Ni$_{7}$Al$_{2}$O$_{10}$ in P-1 by r²SCAN+U → mean atomic volume 9.2 Å³/atom
ZrSnTe in P4/nmm by r2SCAN meta-GGA → net magnetization 0.00 μB per atom